Calculated properties

1. amorphous InGaZnO4, Zn atom (with a share of the trapped electrons; neighbours O at 1.96, 2.02 and 2.05 Å; nearest metal Ga at 2.34 Å; 2.4 Å from the defect) at interstitial H (charge -1; as a hydroxyl; nearest metals Zn at 2.4 Å, Zn at 2.5 Å, Zn at 2.6 Å, In at 2.6 Å and Ga at 2.8 Å): LAK on r²SCAN geometries (remark: such values missed their lab check; a learned potential made the glass; it may ionize in a larger cell; metals trap two of the electrons, and in HSE06 such forms are almost never as stable as charge +1) C_Q(⁶⁷Zn) -18.0 MHz, η (EFG) 0.23